Calculated properties

compound	space group	functional	remark	double layer's capacitance in RPBE [μF/cm²]	potential of zero charge in RPBE [V]
CsNi20N4	Cmmm	RPBE	on (010)	8.9	-2.00
monoclinic SnSbTe3	P21/m, no. 11	RPBE	on (001)	13.3	0.03